Calculated properties

Crystal  Symmetry  Case  Functional  Remark  Volume per atom [Å^3/atom]
RuIn3 intermetallic  P4_2/mnm  -1% isotropic strain within the (110) plane  HSE  -  22
Al4As3Sb  P3m1  -  PBEsol+D3(BJ)  -  24
vanadium sulfide V3S2  I4/mmm  -  r²SCAN+D3(BJ)  -  14
gallium aluminum arsenide GaAl2As3  P3m1  -2% isotropic strain within the (10-10) plane  r²SCAN  -  22
GaIn3N4  Pmn21  -  GGA-PBEsol  -  14
CSiTa2  Immm  -  PET-MAD-S 1.6 (machine-learned potential)  -  15
AgInO8Te2  C2/m  -  HSE  -  17
scandium indium oxide Sc6In2O  Fm-3m  -  r²SCAN  -  20
Rb5AuO2Te  P4/mmm  -  PBEsol+D3  -  32
tungsten germanide WGe2  I4/mmm  ε_[100] = +0.75%, uniaxial  HSE  -  15
SrSc2O4  Pnma  -  r²SCAN  -  12
cadmium arsenide CdAs2  I4_122  at 1.5 GPa  PET-OMAD-S (machine-learned potential)  -  24
Se2Te2WZr  P-6m2  -  rVV10  doubtful  25
Al3B2P3Sb2  R3m  -  HSE  -  20
GeSTl2  I-42d  -  BEEF-vdW  -  33
ILaNa2O6  R-3  +1% isotropic strain within the (11-20) plane  GGA-PBEsol  -  14